CoNi3Si8 [Pm-3m] by MS2 → computed band gap 0.0 eV
WMo₂C₃ [P6̄m2] by SevenNet-l3i5 (machine-learned potential) → volume 11 Å³ per atom